Task: estimate the r2SCAN+rVV10 result for the band of the bend of OH bonded to Si (3 modes per cell) at the reacting site before the step O-HfCl3* + N2H4 → O-HfCl2(NHNH2)* + HCl (earlier: HfCl4 binds at O-H and loses Cl as HCl) on α-cristobalite SiO2(101) with a single-silanol density of 4.9 nm⁻² (simulation cell of 1.6 nm²) (remark: such values missed their lab check in r2SCAN+rVV10).
Answer: ν̃_harm of the band's lowest-wavenumber component 845 cm⁻¹, upper end of the band's harmonic frequency range 911 cm⁻¹, ω_harm for an E-field along the surface normal 889 cm⁻¹ and infrared absorption wavenumber (harmonic approx., in-plane field) 882 cm⁻¹

Q: What does r2SCAN+rVV10 give for the band of the rock of CH3 bonded to N (the 3rd highest in wavenumber of 3 such; 4 modes per cell) at the reacting site after the step Si-H* + HfCp(NMe2)3 → Si-Hf(C5H5)(NMe2)2* + HNMe2 on Si(100)-(2×1)-H phase with all dimers doubly occupied as H–Si–Si–H (simulation cell of 1.2 nm²) (remark: the product may have lower forms)?
A: The ν̃_harm of the band's lowest-wavenumber component is 1072 cm⁻¹ and the upper end of the band's harmonic frequency range is 1091 cm⁻¹.